Computed values

| Compound | System | Theory | Result |
|---|---|---|---|
| vapor-phase abstraction reaction of IrH(CO)$_{4}$ with oxygen atoms producing Ir(CO)$_{4}$ and OH | - | ωB97X-D3(BJ) | Hirshfeld charge on the Ir in the first product -0.04 e; O-H distance (new bond in the second product) 0.98 Å; O-H Mayer bond order (new bond in the second product) 0.99; Hirshfeld charge on the O in the second product -0.17 e |
| gas-phase abstraction Ir(acac)(cod) + CH3 → Ir(CH3C(O)CHC(CH2)O)(cod) + CH4 | acac: acetylacetonate, cod: 1,5-cyclooctadiene | ωB97X-D3(BJ) | Hirshfeld charge on the Ir in the first product 0.20 e; C-H distance (new bond in the second product) 1.10 Å; C-H Mayer bond order (new bond in the second product) 1.00; Hirshfeld charge on the C in the second product -0.17 e |